Computed values

[r2SCAN on HSE06 geometries] zinc-blende SiGe (space group F-43m, cubic), germanium–silicon divacancy (Va_Ge–Va_Si), an ordered alloy, charge -1, spin 1/2, about C1 symmetry, nucleus: Ge with 4 Si at 2.41 to 2.60 Å, 5.32 Å from the atom with the most spin (remark: the ground state is unsure; sensitive to the k-mesh; rough, as it's sensitive to the k-mesh; the isotropic part lacks core polarization): isotropic ⁷³Ge hyperfine constant = -17.6 MHz, b(⁷³Ge) (hyperfine tensor with A∥ = a + 2b) = -1.48 MHz
[HSE06] Ge, Ge interstitial (Ge_i), at the measured lattice, charge +1, spin 1/2, about Cs symmetry, nucleus: Ge with 6 Ge at 2.47 to 2.88 Å, part of the defect, 2.49 Å from the atom with the most spin (remark: this charge is never the stable one; the isotropic part lacks core polarization): isotropic ⁷³Ge hyperfine constant = 3.91 MHz, b(⁷³Ge) (hyperfine tensor with A∥ = a + 2b) = -4.97 MHz